DFT results

| Formula | System | Theory | Remark | Result |
|---|---|---|---|---|
| reaction TiCpCl2* + AlH(CH3)2Cl* → Ti(CH3)CpCl2* + AlH(CH3)Cl* on Al-terminated Al3Ti(110) | - | harmonic transition-state theory on r²SCAN+rVV10//rev-vdW-DF2 | the same calculation in rev-vdW-DF2 missed its lab check on barriers; may include the slab's own magnetism; a much lower path may exist | log10 of the forward rate constant in s⁻¹ at 200 °C, per site at unit coverages -11.0; log10 of the forward rate constant in s⁻¹ at 300 °C, per site at unit coverages -6.8; log10 of the forward rate constant in s⁻¹ at 400 °C, per site at unit coverages -3.9; log10 of the reverse rate coefficient in s⁻¹ per surface site at 300 °C, for unit coverages of the reacting species 0.3 |
| beta-N4Si3 | Pt dopant on a Si site (Pt(Si)), charge -3, spin 1/2, about C1 symmetry, nucleus: N with 3 Si at 1.70 to 1.82 Å, 3.02 Å from the atom with the most spin | HSE06 | - | ¹⁴N isotropic hyperfine coupling constant 4.42 MHz; nitrogen-14 anisotropic hyperfine parameter (A∥ − a)/2 0.61 MHz; CQ(¹⁴N) -2.04 MHz; nuclear quadrupole coupling asymmetry η 0.15; spin density integrated over the atom's Voronoi cell 0.012 electrons; l = 0 projected spin population in the atom's PAW sphere 0.002 electrons |
| wurtzite Al0.75Sc0.25N with Zr on 6.25% of the cation sites and compensating vacancies on 2.08% of the cation sites | (0001) film at -3% biaxial strain, one quasi-random Al32Sc12Zr3N48 cell | r2SCAN | not checked against measurements | ε11^S (static, ⊥ c) 9.46; low-frequency dielectric constant for E ∥ c, clamped cell 13.20 |
| P42/nmc tetragonal Hf0.5Zr0.5O2 containing 6.25% calcium and 6.25% tungsten on the metal sites | stress-free, Hf14Zr14Ca2W2O64 SQS supercell, one configuration | r2SCAN | not checked against measurements; the tetragonal cell is distorted, and is tetragonal only on average | minimum pseudocubic lattice parameter 5.094 Å; intermediate pseudocubic lattice constant 5.096 Å; longest cell edge in the pseudocubic setting 5.268 Å |
| In-Ga-Zn oxide (amorphous, 4:2:3 metal atomic ratio) | O atom (bonded to 2 In and 1 Ga; 3.35 Å from the defect) at interstitial H (charge -1; as H on metal; nearest metals Ga at 1.6 Å, Zn at 2.0 Å, In at 2.7 Å, Zn at 3.0 Å and Zn at 3.3 Å) | r2SCAN | such values missed their lab check; a learned potential made the glass; usually not the lowest form at this charge | ¹⁷O quadrupolar coupling constant C_Q 4.79 MHz; asymmetry parameter of the nuclear quadrupole interaction 0.23 |
| silanol-terminated SiO2 (α-cristobalite, (101) face) with 4.9 single ≡Si–OH sites per nm² | N atom (in C6H20HfLaN3O2; bonded to 2 C, Hf and La) of the adsorbed product of the step La-O-H* + Hf(NMe2)4 → La-O-Hf(NMe2)3* + HNMe2 (earlier: LaCp3 binds at O-H and loses Cp as CpH, then H2O replaces the grafted group's Cp with OH, releasing CpH (twice)), surface coverage 0.61 nm⁻² | r²SCAN on r²SCAN+rVV10 geometries | the product may have lower forms | ground-state partial charge on N from Bader analysis -1.32 e; N Bader charge (core-hole state, incl. hole charge) -1.22 e; extra electrons in the adsorbate's Bader volumes with the core hole relative to the ground state (overestimate of charge transfer) 0.11 |
| clean TiN(100) surface | surface N atom (bonded to 5 Ti, and to Ta of the adsorbate; 0.2 Å above the adsorbate-free surface's top heavy atom) beside intact adsorbed Ta(NMe2)5, surface coverage 0.86 nm⁻² | r²SCAN+rVV10 | - | shortest N–Ti bond length 2.14 Å; d_max(N–Ti) 2.20 Å; interatomic distance of the N-Ta bond (substrate to adsorbate) 2.22 Å |
| OH-terminated anatase TiO2(001) (4.7 terminal OH nm⁻²) | surface Ti atom (bonded to 4 O, and to O of the adsorbate; 1.5 Å below the adsorbate-free surface's top heavy atom) beside the adsorbed product of the step OH* + CF3COOH → O2CCF3* + H2O, surface coverage 0.78 nm⁻² | r²SCAN ΔSCF on r²SCAN+rVV10 geometries | its lab check passed, but had no case like this; the real surface's full reconstruction is left out; the product may have lower forms; less sure for a transition metal in a compound | Ti 2p3/2 CLS relative to the substrate component -0.07 eV; initial-state component of the Ti 2p3/2 binding energy shift with respect to the substrate line -0.27 eV; final-state contribution to the Ti 2p3/2 core-level shift relative to the substrate peak 0.20 eV |
| the aqueous cleavage of the Si-Si bond of SiH2(OH)-SiH2OH (a cluster model of silicon) by HF2⁻ | 3 further explicit waters, etchant at 1 mol/L, associative path | ωB97M-V/C-PCM//B3LYP-D4 | this method missed its lab check; in ωB97M-V/SMD it lies below a neighboring minimum, so is no barrier from that side | ΔG(TS3, 2 H transfers) vs. separated reactants at 25 °C 45.4 kJ mol⁻¹ |
| reaction CH2OH* → CH2* + OH* on ε-TaN(10-11) | - | non-spin-polarized r²SCAN+rVV10//rev-vdW-DF2 | the same calculation in rev-vdW-DF2 missed its lab check; these minima needn't be the lowest | Ea (forward, from the last local minimum before the TS) 0.461 eV; reverse activation energy relative to the adjacent product-side local minimum 1.317 eV |
| gas-phase ion-pair formation e⁻ + InF3(NHMe2) → InF3⁻ + HNMe2⁺ + e⁻ | - | ωB97M-V//ωB97X-D3(BJ) | not checked against measurements | Eth (thermochemical, 0 K) 7.38 eV |
| isolated neutral Fe–Hf atom pair | lowest state found, referenced to the free atoms | scalar-relativistic MP2 | not checked against measurements | V(r = 0.3 Å) 10262.1 eV; V(r = 0.35 Å) 6806.9 eV; V(r = 0.4 Å) 4595.2 eV; V(r = 0.8 Å) 361.2 eV; V(r = 0.9 Å) 201.7 eV |